At the LAK level, O interstitial in an electrode/dielectric/electrode stack of amorphous Al<sub>2</sub>O<sub>3</sub> between TaN(001) (electrode side of interface 1, 2.9 Å from the interface, 8.0×10¹³ /cm²) (remark: one site in one model; the defect moves or rebonds away from this site) shows a Q<sub>Bader</sub>(O) of -1.37 e.

According to r2SCAN+rVV10, O at an interstitial site in hexagonal BN has a net atomic charge of O from Bader analysis, defect charge state 0 of -0.86 e, a net atomic charge of O from Bader analysis, defect charge state -1 of -1.21 e and a net atomic charge of O from Bader analysis, defect charge state -2 of -1.56 e.

According to DFT-PBEsol, interstitial O in a stack of monoclinic HfO2(010) between Mo(110) electrodes with 5.6 more O per nm² (electrode side of interface 1, 3.3 Å from the interface, 9.4×10¹³ /cm²) (remark: one site in one model) has a Q<sub>Bader</sub>(O) of -1.24 e.

At the DFT-HSE06 level, the O_N substitution in the TiN(001)/amorphous Al<sub>2</sub>O<sub>3</sub>/TiN(001) sandwich (at a depth of 4.2 Å into the electrode from interface 1, bonded to 6 Ti, 8.6×10¹³ cm⁻²) (remark: one site in one model) shows a Q<sub>Bader</sub>(O) of -1.49 e.

At the DFT-PBEsol level, the O_N substitution in the TiN(001)/amorphous Ta<sub>2</sub>O<sub>5</sub>/TiN(001) sandwich (at a depth of 4.2 Å into the electrode from interface 1, bonded to 6 Ti, 8.6×10¹³ cm⁻²) (remark: one site in one model) shows a Q<sub>Bader</sub>(O) of -1.40 e.

At the DFT-HSE06 level, O adatom defect on a suspended 1T-HfS<sub>2</sub> monolayer (remark: the same atoms are lower as another defect; such sites, shapes and spins missed their lab check) shows a Bader charge of the O atom in charge state +1 of -1.22 e, an overall spin moment when the charge is 0 of 0.0 μ_B, a separation between the O atom and its closest neighbour, S, for q = 0 of 1.63 angstrom, a h_O above the outer atomic plane (q = 0) of 0.19 angstrom, a Bader charge of the O atom in charge state 0 of -1.26 e and an overall spin moment when the charge is -2 of 0.0 μ_B.